DFT results

Within HSE06, the (10-11) surface of Cr2Pd2C (space group R-3m) (9.6 Å film) is found to have a density of states within about 0.2 eV of the Fermi energy of 0.353 states/eV per atom, a degree of spin polarisation around E_F of 40.74 % and a highest spin moment of any atom of 2.986 μB.
The (10-10) face of SrPt3Si2 (space group P6_3/mmc) (3.6 Å thin film) was studied in PBEsol, where its density of states within about 0.2 eV of the Fermi energy equals 0.735 states/eV per atom.